First-principles data

Al3As2Sb [P3m1]; PET-MAD-S 1.6 (machine-learned potential); ΔH_f: -0.46 eV atom⁻¹
GeSi5 [Cm], +2.4% biaxial strain in the (001) plane; PET-OMAD-S (machine-learned potential); average volume per atom: 22.7 Å3/atom
NbN (niobium(III) nitride) [I4_1md, no. 109]; HSE; calculated bandgap energy: 0.84 eV [expt.: NbN (phase not stated): band gap = 0 eV (a metal, no gap)]
Na4LiCoO4 [Pmn21]; PBE+U; average volume per atom: 13.4 Å3/atom
TaMoN2Cl2 [P-6m2, no. 187]; PBE+D3(BJ); lowest zone-centre optic mode frequency (negative when imaginary): -489.2 cm^-1
BaSrF2Cl2 [Imma], +1% uniaxial strain along [010]; PET-MAD-S 1.6 (machine-learned potential); strain energy per atom: 0.359 meV per atom; uniaxial stress (tension positive): 0.525 GPa
Ta2NbC3 [C2/m, no. 12]; GGA-PBEsol; D(E) averaged from about 0.4 eV below to about 0.4 eV above E_F: 0.318 states/eV per atom
ordered Al0.75Ga0.25As [P-43m, no. 215], -2.25% equibiaxial strain in (111); GGA-PBEsol; strain energy per atom: 12.10 meV per atom; mean in-plane stress σ_∥ (positive = tensile): -3.836 GPa
ordered W0.5Mo0.5S2, ultrathin sheet, uniaxially strained in-plane by -1%, normal to a shortest lattice vector; HSE06@PBE; calculated smallest valence-to-conduction band gap at the same k-point: 2.299 eV
AuScSn2O6 [Pmm2]; GGA-PBEsol; average volume per atom: 13.5 Å3/atom
ZnSiN2 [P3m1], +2.25% biaxial strain in the (0001) plane; GGA-PBEsol; average volume per atom: 10.8 Å3/atom
VWS4 [Cm, no. 8]; PBE+D3(BJ); ΔH_f: -0.97 eV atom⁻¹
LiLaTi2O6 [I-42m, no. 121]; GGA-PBEsol; calculated smallest valence-to-conduction band gap at the same k-point: 2.115 eV
BiAlO3 [R3m, no. 160], uniaxial [11-20] strain of +0.75%; GGA-PBE; average volume per atom: 11.5 Å3/atom
ordered W0.5Mo0.5Se2 [P-3m1, no. 164], +1.5% equibiaxial strain in (0001); GFN1-xTB (tight binding); strain energy per atom: 4.709 meV per atom; mean in-plane stress σ_∥ (positive = tensile): 2.526 GPa
Pb3Sn2ZnS6 [P4mm, no. 99]; GGA-PBEsol; average volume per atom: 23.8 Å3/atom